According to r2SCAN meta-GGA, Ag8Zn in I4/mmm has a unscreened plasma energy of free electrons of 8.29 eV, a least unscreened plasma energy over polarisations of 8.15 eV, a plasmonic quality −ε1/ε2 at 633 nm of 9.5, a sunlight absorbed by an opaque piece of 8 %, a daylight through a 10 nm film of 54 % and a width of hyperbolic range of 0.00 eV.
At the r2SCAN meta-GGA level, Hf2Ni2Be15 in R-3m, #166 shows a unscreened plasma energy of free electrons of 3.68 eV, a least unscreened plasma energy over polarisations of 3.44 eV, a lowest plasmon of 19.58 eV, a plasmonic quality −ε1/ε2 at 633 nm of 0.43, a sunlight absorbed by an opaque piece of 37 % and a daylight through a 10 nm film of 31 %.
According to r2SCAN meta-GGA, LaMg5 in Cmmm, #65 has a unscreened plasma energy of free electrons of 3.96 eV, a least unscreened plasma energy over polarisations of 3.52 eV, a lowest plasmon of 10.73 eV, a plasmonic quality −ε1/ε2 at 633 nm of 0.70, a sunlight absorbed by an opaque piece of 32 % and a daylight through a 10 nm film of 23 %.
At the r2SCAN meta-GGA level, ScHf3Ru4 in Pmmm, #47 shows a unscreened plasma energy of free electrons of 5.02 eV, a least unscreened plasma energy over polarisations of 4.78 eV, a lowest plasmon of 12.62 eV, a sunlight absorbed by an opaque piece of 48 %, a daylight through a 10 nm film of 23 % and a width of hyperbolic range of 0.00 eV.
At the r2SCAN meta-GGA level, IrPt5 in Cmmm, #65 shows a unscreened plasma energy of free electrons of 6.83 eV, a least unscreened plasma energy over polarisations of 6.48 eV, a plasmonic quality −ε1/ε2 at 633 nm of 1.0, a sunlight absorbed by an opaque piece of 19 %, a daylight through a 10 nm film of 15 % and a width of hyperbolic range of 0.00 eV.
According to r2SCAN meta-GGA, Sr3Cu2Si4 in C2/m, #12 has a unscreened plasma energy of free electrons of 3.29 eV, a least unscreened plasma energy over polarisations of 1.79 eV, a lowest plasmon of 12.96 eV, a sunlight absorbed by an opaque piece of 58 %, a daylight through a 10 nm film of 44 % and a width of hyperbolic range of 0.00 eV.
At the r2SCAN meta-GGA level, Sc8P4S3 in C2/m shows a unscreened plasma energy of free electrons of 3.04 eV, a least unscreened plasma energy over polarisations of 2.90 eV, a lowest plasmon of 18.14 eV, a sunlight absorbed by an opaque piece of 56 %, a daylight through a 10 nm film of 53 % and a width of hyperbolic range of 0.00 eV.
According to r2SCAN meta-GGA, Au6Ga2Ge in C2/m, #12 has a unscreened plasma energy of free electrons of 6.36 eV, a least unscreened plasma energy over polarisations of 5.70 eV, a lowest plasmon of 11.38 eV, a plasmonic quality −ε1/ε2 at 633 nm of 1.0, a sunlight absorbed by an opaque piece of 24 % and a daylight through a 10 nm film of 22 %.